HSE06 on r²SCAN+rVV10 geometries predicts that Be-substituted polar orthorhombic HfO2 with Be on 3.12% of cation sites and 1.56% of the O sites vacant to compensate it (film orientation (111), +2% biaxial strain, single quasi-random Hf31BeO63 supercell, lowest unconstrained path located for switching 32 formula units) has a calculated VBM–CBM gap (at the transition state) of 5.96 eV. ωB97M-V/SMD//B3LYP-D4 predicts that the oxidation of the Ge–Si bond in the SiGe cluster model Ge(SiH3)3-SiH3 by HO2⁻ in water (stepwise oxidative pathway, 1 M etchant, 3 added explicit waters) (remark: this method missed its lab check) has a second-intermediate free energy ΔG measured from the separate reactants at 25 °C (bond ruptured, nothing bound in its place) of -4.9 kJ/mol. r²SCAN on r²SCAN+rVV10 geometries predicts that reacted SiH(NMe2)3 (split into C6H18N3Si (on Pt) and H (on Pt)) on bare Pt(111) (coverage 0.94 per nm²) (remark: other products may be lower) has a work function after adsorption of 3.72 eV. hybrid DFT (HSE06) gives the (H_i–B_In) defect complex in InP (charge 0, spin 1/2, about C3v symmetry, nucleus: In with 4 P at 2.55 to 2.56 Å, 6.29 Å from the atom with the most spin, mean of 3 alike) (remark: this charge is never the stable one; the isotropic part lacks core polarization) a smallest-magnitude principal value of the ¹¹⁵In hyperfine tensor of 25.1 MHz, an indium-115 hyperfine tensor eigenvalue with the second-largest absolute value of 25.4 MHz and a ¹¹⁵In HFC tensor principal value of greatest magnitude of 34.2 MHz. DFT (r2SCAN) predicts that a Zn atom (bonded to 4 O; to 5 O without the defect; 3.70 Å from the defect) at an O vacancy holding two H (charge +2; as one H on metal and a hydroxyl; the missing O was bonded to 4 In; nearest metals In at 2.1 Å, In at 2.3 Å, In at 2.3 Å, In at 2.7 Å and Zn at 3.7 Å) in amorphous In-Zn oxide (In:Zn = 2:1) (remark: not checked against measurements; a learned potential made the glass; without the cell's charged background, about 0.2 eV higher per unit of positive charge; with the core hole its sign may differ) has a Zn 1s binding energy shift in the initial-state approximation, relative to the Zn mean in the pristine film of 0.18 eV and an initial-state ΔBE(Zn 1s) vs. the same atom without the defect of 0.17 eV. ωB97X-D3(BJ) predicts that the gas-phase silylation NbF5 + Si2H6 → Nb(SiH3)F4 + SiH3F has a S(products) − S(reactants) at 298 K and 1 bar of 15.4 J/(mol K). transition-state theory on RPBE//r²SCAN+rVV10 gives the reaction H(g) + NH2* → NH* + H2(g) (abstraction by a radical) at a surface C atom at a step's edge on otherwise H-covered 4H-SiC(0001) with bilayer steps (a neighbouring C bears H, 2.62 nm² cell) (remark: r2SCAN+rVV10 missed its lab check on barriers) a log10 of the gas-surface reaction rate in s⁻¹ per free site at a reactant gas pressure of 1 Torr and 1100 °C of 5.2, a log10 of the gas-surface reaction rate in s⁻¹ per free site at a reactant gas pressure of 1 Torr and 1350 °C of 5.2 and a log10 of the gas-surface reaction rate in s⁻¹ per free site at a reactant gas pressure of 1 Torr and 1600 °C of 5.3. r²SCAN on HSE06 geometries gives Al-site vanadium in AlN (charge -1, spin 3/2, about C1 symmetry, nucleus: V with 4 N at 2.06 to 2.11 Å, part of the defect and with the most spin) (remark: transition-metal guests' couplings missed their lab check; the orbital term is left out, and may be large) an isotropic part of the ⁵¹V A tensor of -50.5 MHz and a vanadium-51 axial hyperfine parameter b (with A∥ = a + 2b) of 10.3 MHz. rev-vdW-DF2 gives SiClCH2CHCH2(ads) → CH2CHCH2(ads) + SiCl(ads) on NiSi(010) (Ni–Si termination, axis order b < a < c) (remark: not checked against measurements) a ΔEr (each adsorbed species calculated separately) of -0.03 eV. r²SCAN+rVV10 gives a C atom (in CF; bonded to F, and to O and Al of the surface) of reacted CF2 (split into CF (on Al and O) and F (on Al)) on clean amorphous Al2O3 (θ = 0.90 nm⁻²) (remark: one small patch, and a learned potential made the glass; other products may be lower) a C–F bond length of 1.33 angstrom, an interatomic distance of the C-O bond (adsorbate to substrate) of 1.23 angstrom, an interatomic distance of the C-Al bond (adsorbate to substrate) of 2.04 angstrom and a z − z(top heavy atom of the adsorbate-free surface) of 0.9 angstrom. rev-vdW-DF2 gives the band of the O-H stretch of OH bonded to Si (one mode per cell) at the reacting site after the step O-H* + Hf(OiPr)4 → O-Hf(OiPr)3* + iPrOH on hydroxylated α-cristobalite SiO2(101) (single silanols, 4.9 OH/nm²) (1.6 nm² supercell) (remark: such values missed their lab check in r2SCAN+rVV10; the product may have lower forms) a harmonic vibrational wavenumber ν̃ of 3672 cm-1. harmonic transition-state theory on optB88-vdW//rev-vdW-DF2 predicts that the reaction Ru(chd)(CO)3* → Ru(chd)(CO)2* + CO* on Ru(10-15) precovered with 5.9 NH per nm² (1.69 nm² cell, chd: 1,3-cyclohexadiene) (remark: the same calculation in rev-vdW-DF2 missed its lab check on clean surfaces' barriers; the layer rearranges into a higher form than its reference, and a lower one may exist; an adsorbed state may be short-lived; the search may have missed a lower arrangement of the layer; may be too fast, as any rise to the separated fragments isn't counted) has a base-10 logarithm of the forward reaction rate constant in s⁻¹ at 200 °C of 11.2, a base-10 logarithm of the forward reaction rate constant in s⁻¹ at 300 °C of 11.6 and a base-10 logarithm of the forward reaction rate constant in s⁻¹ at 400 °C of 11.9. r²SCAN+rVV10 gives a shorted capacitor of polar (Pca21) ZrO2 (001) between V-ended VN(111) electrodes (8 cation planes thick, rock-salt VN strained to fit the film, abrupt single-domain model, polarization counted from cubic fluorite) (remark: this method missed its lab check; the electrode is strained by up to 5.0%; includes any change in the interface's bonding) a Φn(P away from electrode) − Φn(P toward electrode) of -0.37 eV and an effective interfacial screening length of -0.028 angstrom. rev-vdW-DF2 gives CH2CH2NCH2 adsorbate on Ni2Al3(10-11), Al-terminated (remark: this method missed its lab check) an E_form (ref. CH4(g), NH3(g), H2(g)) of 1.65 eV. ωB97M-V/SMD//B3LYP-D4 with no outer waters gives the aqueous conversion of [Zr(C5H8NO2)(OH)3(H2O)] (distorted octahedral, singlet, ligand bound by 1 amine N and 1 carboxyl O) to [Zr(C5H9NO2)(OH)4(H2O)] (octahedral, singlet, ligand bound by 1 carboxyl O, protonated at amine N) (balanced by liquid water; ligand, in any protonation state: L-prolinate) (remark: not checked against measurements) a standard Gibbs energy change at 25 °C of 18.6 kJ/mol. optB88-vdW//rev-vdW-DF2 gives HI* on Al/Rh-terminated RhAl(110) precovered with 4.9 I*/nm² (1.01 nm² surface supercell) (remark: the same calculation in rev-vdW-DF2 missed its lab check on clean surfaces; an adsorbed state may be short-lived; it binds differently on the clean surface) a ΔE_ads relative to the clean surface (positive = weaker adsorption) of 0.27 eV.